Computed values

BiScSe2Te, nanosheet, bilayer, parallel stacking, Te above subsurface Se | r2SCAN (remark: doubtful) | electron affinity (EA) 6.47 eV
BiSbS3, nanosheet, double layer, interlayer rotation 180°, S–S eclipsed across the interface | HSEsol (remark: doubtful) | electron affinity (EA) 5.32 eV
PtSSe, nanosheet, parallel-stacked bilayer, Se on top of Se | HSE06 (remark: doubtful) | electron affinity (EA) 5.23 eV
GaInSeTe, nanosheet, bilayer, 0° twist, Se atop Te | LDA (remark: doubtful) | electron affinity (EA) 4.60 eV
Bi2SeTe2, nanosheet | PBE+D3(BJ) | electron affinity (EA) 4.42 eV
AsSbSe2Te, sheet, two layers, turned 180°, Se over As | PBE+D3(BJ) (remark: doubtful) | electron affinity (EA) 4.79 eV
MoSeTe, nanosheet, bilayer, 0° twist, Te atop Se | LDA (remark: doubtful) | electron affinity (EA) 4.95 eV
MoTe2, nanosheet, parallel-stacked bilayer, Te on top of Te | LDA | electron affinity (EA) 4.03 eV
GeSe, sheet, two layers, turned 180°, Ge over Ge | rev-vdW-DF2 (remark: doubtful) | electron affinity (EA) 4.81 eV
BiSbTe3, sheet, two layers, turned 180°, Te over a deeper Te | PBE+D3 (remark: doubtful) | electron affinity (EA) 4.32 eV
WSe2, nanosheet, parallel-stacked bilayer with Se in the hollow position | HSE06@PBE | electron affinity (EA) 3.29 eV
GeC, sheet | PBE | electron affinity (EA) 2.69 eV
PbBr2, nanosheet, bilayer, 0° twist, Br atop Pb | rev-vdW-DF2 | electron affinity (EA) 4.46 eV
ordered GaSe0.5S0.5, nanosheet, bilayer, 0° twist, Se atop S | LDA (remark: doubtful) | electron affinity (EA) 4.27 eV
InTe, sheet, two layers, turned 180°, Te over Te | RPBE+D3(BJ) | electron affinity (EA) 3.84 eV
WS2, nanosheet | optB88-vdW | electron affinity (EA) 4.04 eV
GeBrI, nanosheet, double layer, interlayer rotation 180°, I–I eclipsed across the interface | LDA (remark: doubtful) | electron affinity (EA) 4.86 eV
ordered InSe0.5S0.5, nanosheet | PBE+D3(BJ) (remark: doubtful) | electron affinity (EA) 4.54 eV
SnSSe, nanosheet, double layer, interlayer rotation 180°, S–S eclipsed across the interface | LDA (remark: doubtful) | electron affinity (EA) 5.39 eV
SnSe2, nanosheet, parallel-stacked bilayer, Se on top of Se | HSE06@PBE | electron affinity (EA) 5.10 eV
ordered In0.5Ga0.5Te, nanosheet, parallel-stacked bilayer with Te in the hollow position | PBE+D3(BJ) (remark: doubtful) | electron affinity (EA) 3.96 eV
Bi2Te3, nanosheet | RPBE+D3 | electron affinity (EA) 4.15 eV
GaS, sheet, two layers, turned 180°, S over Ga | PBE+D4 | electron affinity (EA) 3.87 eV
BiSbSTe2, sheet, two layers, turned 180°, Te over Te | r2SCAN+D4 (remark: doubtful) | electron affinity (EA) 4.20 eV
InGaSe2, sheet, two layers, parallel, Se over Se | HSE06 (remark: doubtful) | electron affinity (EA) 4.28 eV
GaTe, sheet, two layers, parallel, Te over a hollow | PBE0@PBE (remark: doubtful) | electron affinity (EA) 3.40 eV
CdF2, nanosheet, bilayer, 180° twist, F on top of Cd | HSE06 (remark: doubtful) | electron affinity (EA) 4.70 eV
Zn2PI, nanosheet, double layer, interlayer rotation 180°, I–I eclipsed across the interface | PBE+D3 (remark: doubtful) | electron affinity (EA) 3.73 eV
MoSe2, sheet | LDA | electron affinity (EA) 3.76 eV
MgCl2, nanosheet, bilayer, 0° twist, Cl atop Mg | PBE+D3(BJ) | electron affinity (EA) 2.29 eV
Bi2S3, nanosheet, bilayer, 0° twist, S atop Bi | HSE06@PBE | electron affinity (EA) 5.09 eV
InS, nanosheet, bilayer, one layer rotated by 180°, S at the hollow site | HSE06 | electron affinity (EA) 4.37 eV